Simulation summary

formula & symmetry & method & result \\
\hline
Pd$_{2}$MgSb & Fm$\bar{3}$m & DFT-r2SCAN & imaginary part of the interband dielectric function at 0.5 eV 32; imaginary part of the interband dielectric function at 0.75 eV 18; imaginary part of the interband dielectric function at 1 eV 14; imaginary part of the interband dielectric function at 1.25 eV 9.4; imaginary part of the interband dielectric function at 1.5 eV 5.0; imaginary part of the interband dielectric function at 2 eV 12 \\
VNpCsI$_{6}$ & P312 & r2SCAN+U & E$_{f}$ -1.3 eV atom⁻¹ \\
Ti$_{3}$Cr$_{2}$La$_{2}$Ba$_{3}$O$_{15}$ & Cmmm & DFT-HSE06 & calculated minimum direct band gap 2.88 eV \\
PtPSe4 & C2/m & r2SCAN+rVV10 & ħω_p 2.46 eV; Fermi-surface rms average of v$_{F}$ 3.45 ×10⁵ m/s; λ × ρ$_{0}$ 29.6 ×10⁻¹⁶ Ω m²; lowest plasma frequency ω$_{p}$ 1.54 eV; largest intraband plasma frequency 3.29 eV; ρ × λ (best axis) 18.0 ×10⁻¹⁶ Ω m² \\
SnZnLa & P6$_{3}$/mmc & DFT-r2SCAN & lanthanum electric field gradient (V$_{zz}$) 2.07 ×10²¹ V/m²; EFG asymmetry (La) 0.00; modulus of the lanthanum nuclear quadrupole coupling e²Qq/h 10.3 MHz; highest pure quadrupole resonance frequency of lanthanum 2.21 MHz; zinc electric field gradient (V$_{zz}$) 1.92 ×10²¹ V/m²; EFG asymmetry (Zn) 0.00 \\
Ge3As2Te6 & R3m & r2SCAN+rVV10 & lightness (L*) 89; CIE a* -1; colour coordinate b* -1; C* value in CIELAB color space 2 \\
ZrAuBa$_{2}$S$_{5}$ & Cmc2$_{1}$ & r2SCAN+rVV10 & density of states at the Fermi energy including spin-orbit interaction 0.16 per eV per atom \\
Sr6Ag5Zn & Cmmm & DFT-r2SCAN & electronic density of states at the Fermi level N(E$_{F}$) 0.84 per eV per atom \\
PdBi$_{2}$O$_{4}$ & P4/ncc & DFT-r2SCAN & average QTAIM atomic volume of Bi 21.7 Å3; average QTAIM atomic volume of Pd 14.9 Å3; average QTAIM atomic volume of O 13.2 Å3 \\
Mo$_{3}$VTi$_{2}$ & Cmmm & DFT-r2SCAN & worst-axis resistivity scaling figure of merit ρ$_{0}$ × λ 7.01 ×10⁻¹⁶ Ω m² \\
Ti$_{4}$InN$_{2}$S & P$\bar{6}$m2 & DFT-r2SCAN & In 5s partial density of states at the Fermi level per eV per In atom 0.026; In 5p partial density of states at the Fermi level per eV per In atom 0.19; Ti 3d partial density of states at the Fermi level per eV per Ti atom 0.91; N 2p partial density of states at the Fermi level per eV per N atom 0.054; S 3p partial density of states at the Fermi level per eV per S atom 0.065 \\
Li2MnCl4 & Imma & r2SCAN+U shifted to the HSE06 gap & a-axis refractive index at 589 nm 1.73; refractive index along the b axis at 589 nm 1.74; refractive index for 589 nm light polarised parallel to the c-axis 1.74 \\
tetragonal double perovskite TaHoBa$_{2}$O$_{6}$ & - & r2SCAN shifted to the HSE06 gap & long-wavelength refractive index 2.01; ε$_{∞}$ 4.05; RI at 589 nm 2.05; static electronic birefringence 0.005; optical birefringence at 589 nm 0.006; Abbe number 37 \\
Sr$_{3}$PbC$_{4}$O$_{12}$ & R32 & DFT-r2SCAN & electron mass m* in the basal (ab) plane 4.0 m_e; m$_{e}$* along c 10 m_e \\
Ir$_{3}$Ba$_{2}$As$_{4}$ & Fmmm & DFT-r2SCAN & elastic constant C$_{11}$ 121 GPa; elastic constant C$_{12}$ 66.0 GPa; elastic constant C$_{13}$ 18.1 GPa; elastic constant C$_{22}$ 126 GPa; elastic constant C$_{23}$ 29.0 GPa; elastic constant C$_{33}$ 50.8 GPa \\
Y4Pd2Ag & R-3m & DFT-r2SCAN & imaginary part of the interband dielectric function at 0.5 eV 102; imaginary part of the interband dielectric function at 0.75 eV 56; imaginary part of the interband dielectric function at 1 eV 27; imaginary part of the interband dielectric function at 1.25 eV 16; imaginary part of the interband dielectric function at 1.5 eV 12; imaginary part of the interband dielectric function at 2 eV 7.6 \\